DFT results

crystal  case  functional  remark  log10 of the net rate per site in s⁻¹, ignoring competing reactions (150 °C)  log10 of the net rate per site in s⁻¹, ignoring competing reactions (250 °C)  log10 of the net rate per site in s⁻¹, ignoring competing reactions (350 °C)  log10 of the net rate per site in s⁻¹, ignoring competing reactions (450 °C)
amorphous Ta2O5 with 4.7×10¹⁴ OH/cm²  reaction C2H5O* + H2O → EtOH + OH* at a full inhibitor layer of ethanol (bound by EtOH + OH* → C2H5O* + H2O; 4.7 per nm²), 1.27 nm² cell, gas at 10 Pa  transition-state theory on HSE06-D3(BJ)//r²SCAN+rVV10  r2SCAN+rVV10 missed its lab check on layers' densities and losses; one patch of a glass that a learned potential made; the loss may only thin the layer; the slab has a lower form  -0.5  -0.2  -0.1  0.1